{"compound": "Zr2Se", "space_group": "P63/mmc, no. 194", "system": "+1% biaxial strain parallel to (11-20)", "method": "hybrid DFT (HSE06)", "calculated band gap [eV]": 0.0}
{"compound": "NiMo3", "space_group": "Cmmm, no. 65", "method": "DFT-PBEsol", "average volume per atom [Å³/atom]": 14}
{"compound": "Bi4Se4IBr3", "space_group": "Cm, no. 8", "method": "PET-OMat-S+D3(BJ) (machine-learned potential)", "formation enthalpy [eV per atom]": -0.7}
{"compound": "GaInCu2S4", "space_group": "I-4, no. 82", "method": "WC", "remark": "doubtful: it includes the strain energy of another functional's geometry", "CuGaS2–CuInS2 mixing energy (I-42d endmembers as reference) [meV atom⁻¹]": 3.667}
{"compound": "PbBa4O5", "space_group": "I4, no. 79", "system": "+1% biaxial strain parallel to (001)", "method": "hybrid DFT (HSE06)", "calculated band gap [eV]": 3.4}
{"compound": "Ti2GeSi3", "space_group": "P4/nmm", "method": "AM05", "remark": "doubtful: it includes the strain energy of another functional's geometry", "formation enthalpy [eV per atom]": -0.5}
{"compound": "K3Rb3Te2F2", "space_group": "Fmmm, no. 69", "method": "hybrid DFT (HSE06)", "calculated band gap [eV]": 3.1}
{"compound": "Sc2SbAsO6", "space_group": "R3m", "system": "+0.8% biaxial strain in the (10-10) plane", "method": "DFT (r2SCAN)", "remark": "without LO-TO splitting", "maximum zone-center phonon frequency (no LO-TO splitting) [cm^-1]": 757}